Calculated properties

The reaction Si-O + H2O → Si-OH + H-O of one molecule with one Si-O bond in organosilicate glass (SiCOH) with CH3/Si = 1 (Si$_{22}$C$_{22}$O$_{33}$H$_{66}$ model) (at one 1.63 Å bond picked as typical, with the attacked Si bonded to 3 O and 1 C, and the leaving O to 2 Si at an angle of 130° to the bond) was studied in rev-vdW-DF2 on r2SCAN+rVV10 geometries (remark: the same calculation in r2SCAN+rVV10 missed its lab check on reaction energies; the glass is a bond-switching model), where its Δ$_{r}$E relative to the infinitely separated molecule and glass, negative if exoergic equals 0.13 eV. A Zn atom (bonded to 4 O; 2.47 Å from the defect) at an O vacancy holding two H (charge +2; as one H on metal and a hydroxyl; the missing O was bonded to 1 In, 1 Ga and 2 Zn; nearest metals Ga at 1.8 Å, Zn at 2.1 Å, In at 2.3 Å, Zn at 2.5 Å and Zn at 3.3 Å) in amorphous InGaZnO$_{4}$ cooled from the melt at 270 K/ps was studied in r2SCAN (remark: not checked against measurements; a learned potential made the glass; without the cell's charged background, about 0.2 eV higher per unit of positive charge; with the core hole its sign may differ), where its initial-state contribution to the Zn 1s binding energy shift from the average over Zn atoms in the defect-free film equals 0.18 eV and its initial-state ΔBE(Zn 1s) vs. the same atom without the defect equals -0.04 eV. Within transition-state theory on r2SCAN+rVV10, 1,3-dimethylimidazol-2-ylidene adsorbed on methylated amorphous SiO$_{2}$ with 2.8 Si-CH$_{3}$/nm² and 1.4 OH/nm² (model of SiOCH) (1.45 nm² cell) (remark: not checked against measurements; one patch of a glass that a learned potential made; the slab may have a lower form) is found to have an activation energy of non-dissociative desorption at 250 °C (Arrhenius) of 1.12 eV, a log10 of the prefactor of molecular desorption in s⁻¹ at 250 °C of 17.2, a log10 of the molecular desorption rate constant in s⁻¹ at 150 °C of 3.9, a log10 of the molecular desorption rate constant in s⁻¹ at 250 °C of 6.4, a log10 of the molecular desorption rate constant in s⁻¹ at 350 °C of 8.1 and a log10 of the molecular desorption rate constant in s⁻¹ at 450 °C of 9.4. gaseous Ni(C2Me2)(CO)3 (name: (2-butyne)tricarbonylnickel) was studied in ωB97M-V without VV10//ωB97X-D3(BJ) (remark: not checked against measurements), where its average static electronic dipole polarizability equals 17.9 Å3. Within PBEsol ΔSCF on HSE06 geometries, a Ge atom (bonded to 3 Si at 2.39 to 2.46 Å and 1 Ge at 2.49 Å; 0.5 Å into the Si0.5Ge0.5 from the interface) in a stack of SiO2 on Si0.5Ge0.5(001) strained to Si (remark: atoms' shifts narrowly missed their lab check; one small model of the interface; the alloy is an ordered stand-in) is found to have a Ge 2p CLS vs. mean BE inside Si$_{0.5}$Ge$_{0.5}$ of 0.08 eV, an initial-state ΔBE(Ge 2p) vs. mean line in the Si$_{0.5}$Ge$_{0.5}$ interior of -0.02 eV and a Ge 2p final-state shift vs. the mean BE inside the Si$_{0.5}$Ge$_{0.5}$ layer of 0.10 eV. Within r2SCAN-D4//ωB97X-D3(BJ), the gas-phase reaction NH3 + SiH(NH2)3 → H2 + Si(NH2)4 (second reactant: a molecular model of a hydride on nitride; surface modeled: silicon nitride) (remark: not checked against measurements) is found to have an activation enthalpy ΔH‡ at 298 K for the singlet pathway from isolated reactants of 118.4 kJ mol⁻¹. Within HSE06 on r2SCAN geometries, an H atom (of a hydroxyl; nearest O at 0.966 and 2.33 Å; its O has Ga at 1.85 Å (which has 4 O), Zn at 2.01 Å (5 O)) at interstitial H (charge +1; as a hydroxyl; nearest metals Ga at 2.5 Å, Zn at 2.6 Å, Ga at 2.8 Å, Ga at 3.4 Å and Zn at 3.5 Å) in amorphous GaZnO_x (Ga/Zn = 5/1) (remark: such values missed their lab check, which had only other elements; a learned potential made the glass; includes a lasting rearrangement of the glass) is found to have a ²H quadrupole coupling C_Q (eQV_zz/h) of 0.295 MHz and an asymmetry parameter η of the electric field gradient tensor of 0.07. Within rev-vdW-DF2, scission of surface-bound CHCHCHCHCHCHCHC into surface-bound CHCHCHCH and CHCHCHC on the Al termination of θ-CuAl$_{2}$(001) (remark: not checked against measurements) is found to have an energy change of the surface reaction, each species adsorbed on its own of 0.54 eV. Si migration by the interstitial mechanism in zinc-blende GaAs [F-43m] (path: the lowest for long-range travel, charge +2) was studied in r2SCAN, where its activation barrier for hopping equals 1.01 eV. non-polar orthorhombic (Pbcn) Hf0.5Zr0.5O2 with Ga on 6.25% of the cation sites and Ta on 6.25% of the cation sites (stress-free, one quasi-random Hf14Zr14Ga2Ta2O64 cell) was studied in HSE06 on r2SCAN+rVV10 geometries (remark: not checked against measurements), where its computed energy gap (counting any defect levels) equals 5.8 eV. yttrium-doped wurtzite Al$_{0.67}$Sc$_{0.33}$N (16.7% of cation sites) ((0001) film at -1% biaxial strain, one quasi-random Al24Sc16Y8N48 cell) was studied in LDA (remark: the same calculation in r2SCAN+rVV10 missed its lab check), where its ε$_{∞}$,⊥ equals 5.88 and its high-frequency relative permittivity ε$_{∞}$ along c equals 6.11. Within HSE06 on r2SCAN+rVV10 geometries, polar orthorhombic (Pca21) HfO2 with Sn on 3.12% of the cation sites and uncompensated vacancies on 1.56% of the O sites (stress-free, one quasi-random Hf31SnO63 cell, uniform polarization reversal through the tetragonal structure) (remark: not checked against measurements) is found to have an activation barrier for ferroelectric switching of 69.3 meV per formula unit. Within PBEsol, ZrIr$_{3}$B$_{4}$ [P6$_{3}$/m] (r2SCAN structure) is found to have a ballistic conductance per unit area across the (0001) plane of 0.551 ×10¹⁵ S/m², a ballistic conductance per unit area across the (10$\bar{1}$0) plane of 0.292 ×10¹⁵ S/m², a ballistic conductance per unit area across the (11$\bar{2}$0) plane of 0.293 ×10¹⁵ S/m² and a ballistic conductance per unit area across the (10$\bar{1}$1) plane of 0.507 ×10¹⁵ S/m². the dissociative (e,2e) reaction of gas-phase RuH(PF$_{3}$)$_{3}$ leading to neutral Ru(PF$_{3}$)$_{3}$ and the H⁺ ion was studied in B2GP-PLYP-D3(BJ)//ωB97X-D3(BJ) (remark: not checked against measurements; a ground state's spin is unsure), where its thermochemical threshold at 0 K equals 16.16 eV. Within LDA, antipolar orthorhombic Hf$_{0.5}$Zr$_{0.5}$O$_{2}$ (Pbca) with 6.25 cat.% Al, 6.25 cat.% Ga and charge-compensating oxygen vacancies (3.12% of O sites) (stress-free, one quasi-random Hf14Zr14Al2Ga2O62 cell) (remark: not checked against measurements) is found to have a computed energy gap (counting any defect levels) of 3.8 eV. F at an interstitial site (F$_\text{i}$) in tantalum metal (Ta) [Im$\bar{3}$m] (most stable site, F next to 6 Ta, F taken from HF with release of H2) was studied in RPBE on rescaled r2SCAN geometries (remark: not checked against measurements), where its E$_{sol}$ (no ZPE) equals 1.70 eV and its zero-point-corrected dissolution energy (zero-point term from r²SCAN) equals 1.65 eV. Within PBE0-D3(BJ) on r2SCAN+rVV10 geometries, the reaction Na-O + H2O → Na-OH + H-O of one molecule with one Na-O bond in a-Na$_{2}$Si$_{2}$O$_{5}$ (lowest found in a search over such bonds) (remark: the same calculation in r2SCAN+rVV10 missed its lab check on reaction energies; a learned potential made the glass; the search is unsure in glasses with a metal; the product is barely a minimum) is found to have a Δ$_{r}$E relative to the infinitely separated molecule and glass, negative if exoergic of -0.97 eV. Within rev-vdW-DF2//r2SCAN+rVV10, HfCl4 adsorbed on a free monolayer of MoS2, with one top S in 16 missing (coverage 0.72 per nm², intact) (remark: not checked against measurements) is found to have a binding energy to the surface (negative if bound) of -0.48 eV. a free-standing (110) slab of polar orthorhombic (Pca21) Hf$_{0.5}$Zr$_{0.5}$O$_{2}$ with 8 cation layers (polar axis c, Hf and Zr in alternate planes, with 3 HF taken up on each face per 37 Å² cell) was studied in PBEsol on r2SCAN+rVV10 geometries (remark: not checked against measurements), where its surface formation energy (mean of both faces, relative to the crystal and free HF at 0 K) equals -1.0 J/m2, its E$_{form}$ from bulk monoclinic P21/c and free molecular HF at 0 K equals -226.7 meV per cation, its total energy of the corresponding bulk phase relative to the bulk m-phase (P21/c) equals 55.8 meV per cation and its binding energy per adsorbed HF relative to the pristine film (negative for favorable binding) equals -1.972 eV. the Si adatom on Ni/Si-terminated fluorite NiSi2(110) (ideal cut) was studied in PBEsol (remark: not checked against measurements; which defect holds an off-stoichiometry is unsure; this ideal face wouldn't be stable in equilibrium), where its effective energy of formation at 300 °C with respect to the bulk stoichiometric crystal equals 0.03 eV. Co/Si-terminated CoSi(100): SiCl$_{3}$OC(CH$_{3}$)(CHC(CH$_{3}$)(O))* -> acac* + SiCl$_{3}$* (acac: acetylacetonate) was studied in rev-vdW-DF2 (remark: this method missed its lab check; a lower, chelated state may have been missed; only an estimate, as no saddle converged), where its activation energy (E$_{a}$) relative to the adsorbed reactant state equals 0.63 eV. the gas-phase ion-pair formation e⁻ + BaH → Ba⁺ + H⁻ + e⁻ was studied in r2SCAN-D4//ωB97X-D3(BJ) (remark: not checked against measurements), where its thermochemical threshold at 0 K equals 6.66 eV. Ca-Ta co-doped wurtzite AlN with 25% Ca and 12.5% Ta on the cation sites (stress-free, one quasi-random Al30Ca12Ta6N48 cell, uniform polarization reversal through the layered hexagonal structure) was studied in r2SCAN+rVV10, where its mean anion displacement relative to the cations equals 1.154 Å and its anion effective charge Z$_{eff}$ averaged over its displacement equals -3.06 e. the dissociation of adsorbed CH$_{3}$C(CH)CH$_{2}$ into adsorbed CH$_{3}$C(CH)CH and H on the Al/Ni-terminated NiAl(110) surface was studied in harmonic transition-state theory on r2SCAN+rVV10//rev-vdW-DF2 (remark: the same calculation in rev-vdW-DF2 missed its lab check on barriers), where its log10 of the forward rate constant in s⁻¹ at 200 °C equals 7.6, its log10 of the forward rate constant in s⁻¹ at 300 °C equals 8.6, its log10 of the forward rate constant in s⁻¹ at 400 °C equals 9.4 and its log10 k$_{b}$ (s⁻¹ per site, unit coverages) at 300 °C equals 6.6. Na on the Al site (Na$_\text{Al}$) in ordered In$_{0.75}$Al$_{0.25}$As [P$\bar{4}$3m] (an ordered alloy) was studied in DD-RSH-CAM (remark: spin-orbit coupling matters here, and is left out; may be too deep; not converged with the cell's size; a charge may not be stable), where its (0/−) defect level above the top of the valence band equals 0.39 eV, its (0/−) defect level below the bottom of the conduction band equals 0.76 eV, its (−/2−) defect level above the top of the valence band equals 0.55 eV and its (−/2−) defect level below the bottom of the conduction band equals 0.60 eV. an isolated pair of neutral Na and Pd atoms (lowest electronic state found, relative to the separate atoms) was studied in scalar-relativistic LDA (remark: not checked against measurements), where its energy relative to the separated atoms at R = 1.8 Å equals 0.895 eV, its energy relative to the separated atoms at R = 2 Å equals -0.605 eV and its energy relative to the separated atoms at R = 2.2 Å equals -1.320 eV. Within BEEF-vdW on rev-vdW-DF2 geometries, an ordered monolayer of the phosphonic acid C2H7O3P (R-PO(OH)2 → RPO3H* + ½ H2, R = ethyl) on unmodified tungsten (110) (4.72 molecules per nm², 1 per cell) (remark: this kind of calculation missed its lab check; such changes were mostly too negative) is found to have a WF shift vs. uncoated substrate of -3.01 eV. Within HSE06 (partly with r2SCAN force constants) + T-matrix and Boltzmann transport, N on the O site (N$_\text{O}$) in corundum (aluminum oxide) (charge -1, no free-carrier scattering, averaged over directions) (remark: the same calculation in r2SCAN missed its lab check on dopants that give free carriers; the defect's scattering is probably a little low) is found to have a phononic thermal conductivity at 300 K with 1 × 10¹⁷ defects per cubic centimeter of 37.3 W/m-K, a κ$_{ph}$ (T = 300 K, n$_{def}$ = 1 × 10¹⁸ cm⁻³) of 37.3 W/m-K, a lattice thermal conductivity at 300 K for a defect concentration of 1 × 10¹⁹ cm⁻³ of 37.2 W/m-K, a lattice heat conductivity for 1 × 10²⁰ defects per cubic centimetre at 300 K of 36.0 W/m-K and a κ$_{lat}$(300 K) at a defect concentration of 1×10²¹ cm⁻³ of 30.3 W/m-K. ZnO (space group P63mc) doped with 1.2×10²¹ cm⁻³ Lu (2.78% of the Zn sublattice) (periodic array of neutral dopants, at the undoped r2SCAN lattice, no spin-orbit coupling) was studied in LAK on r2SCAN geometries (remark: not checked against measurements), where its change in VBM energy due to doping, with the host atom cores as reference equals -0.023 eV, its unfolded spectral weight of the valence band maximum equals 90 %, its VBM weight on Lu equals 0.1 %, its doping-induced conduction band edge shift (aligned at the host cores) equals 0.007 eV, its band-unfolding weight of the CBM state equals 99 % and its fraction of the conduction band edge state on lutetium equals 2.0 %. Within r2SCAN+rVV10 on rev-vdW-DF2 geometries, an ordered monolayer of the phosphonic acid C10H6F17O3P (R-PO(OH)2 → RPO3H* + H*, R = 1H,1H,2H,2H-perfluorodecyl, H* on a surface anion) on pristine m-HfO$_{2}$(001) (3.79 molecules per nm², 1 per cell) (remark: this kind of calculation missed its lab check; such changes were mostly too negative; includes a rearrangement of the surface) is found to have a ΔWF upon coating (vacuum-level offset, band bending not included) of 0.13 eV. The removal of one surface atom as SiH2(g) on bare buckled-dimer Si(100), p(2×2) cell, following hydrogen adsorption to 1.7 × 10¹⁴ cm⁻² (1.18 nm² cell) was studied in HSE06//r2SCAN+rVV10 (remark: not checked against measurements; an upper bound), where its removal energy at the easiest site found, with any ligands taken from the surface equals 6.45 eV. Within HSE06, free-standing 1T-HfS$_{2}$ monolayer with an Hf interstitial inside the layer (remark: depends on the cell's size; the same atoms are lower as another defect; not checked against measurements) is found to have a q = 0 formation energy w.r.t. hcp Hf of 2.14 eV, a formation energy in charge state 0 with the chemical potentials at the Hf-rich limit of 2.14 eV and a formation energy in charge state 0 with the chemical potentials at the S-rich limit of 7.45 eV.